Simulation summary

According to r2SCAN+rVV10, the reaction Zr(NMe2)4 → Zr(NMe2)3* + NMe2* (dissociative adsorption) on bare monoclinic-phase ZrO₂(-111) (slab area 1.33 nm² per cell) (remark: other bonds change too) has a length of the new Zr-O bond in the product of 2.15 Å and a length of the new N-Zr bond in the product of 2.09 Å.